Computed values

Calculations on a zero-bias MIM junction of FE Hf0.5Zr0.5O2(001) (Pca2_1) with Mo(110) on both sides (8 cation planes thick, ordered alloy, bcc Mo strained to fit the film, abrupt single-domain model, polarization counted from cubic fluorite, with Ti in place of all the outermost cations at its top interface, polarized toward the top interface) with LDA on r2SCAN+rVV10 geometries (remark: not checked against measurements) yield an out-of-plane electric field in the film (negative when opposite to the polarization) of 1.3 MV/cm.

Calculations on a polar Pca2_1 HfO2(001) slab between the B faces of two ZrB2(0001) electrodes shorted together (single-domain film of 8 cation layers, sharp interfaces, ZrB2 (AlB2 structure) strained to the film lattice, P relative to cubic fluorite) with RPBE on r2SCAN+rVV10 geometries (remark: not checked against measurements) yield an out-of-plane electric field in the film (negative when opposite to the polarization) of 4.1 MV/cm.